First-principles data

Crystal, Symmetry, System, Functional, Result, measured
Fe5Co3B8, "Cm, No. 8", "Pt substitutional on Co (site 1 of 2), 1 in 6", PBEsol, substitution energy 1.39 eV, -
(11-20)-oriented zinc monoselenide surface, "R3m, No. 160", 6.0 Å film, HSEsol, ionization energy 6.50 eV, ZnSe (F-43m): ionisation energy = 6.82 eV (vacuum-cleaved surface)
plutonium(III) oxybromide, "P4/nmm, No. 129", -, HSEsol, largest spin moment on one atom 4.330 μB, -
cobalt metal, "Fm-3m, No. 225", "substitutional Ca impurity, 1 in 27", GAM, density of states within about 0.4 eV of the Fermi level 1.093 states/eV per atom; spin polarisation near the Fermi level -76.61 %; largest spin moment on one atom 1.895 μB, -
AgCuIn2Te2S2, "Fmm2, No. 42", -, r2SCAN, formation energy -0.45 eV per atom, -
Ca3Ag2Zn, "P4/mmm, No. 123", "Sc substitutional on Ca (next to 4 Ag and 4 Zn), 1 in 12", LDA, density of states within about 0.4 eV of the Fermi level 0.685 states/eV per atom, -
Ag5Cu, P-3m1, "Pt substituting for Cu, 1 in 4", rev-vdW-DF2, density of states within about 0.4 eV of the Fermi level 0.272 states/eV per atom, -
HfTa2Nb2C5, "R-3m, No. 166", -, r2SCAN+D3(BJ), density of states within about 0.4 eV of the Fermi level 0.278 states/eV per atom, -